First-principles data

Compound  Space group  Case  Functional  Result
tetragonal Ir2HgGa  #131  -  DFT (r2SCAN)  volume 15.6 Å³ per atom
tetragonal AgCuAl2Te4  #82  -  DFT-PBEsol  ΔH_f -0.29 eV/atom
rhombohedral ordered CoGa0.75Al0.25  #166  at 1.5 GPa  DFT (r2SCAN)  volume 11.4 Å³ per atom
InAl7As7P  Cm  -3% biaxial strain in the (100) plane  DFT (r2SCAN)  volume 22.1 Å³ per atom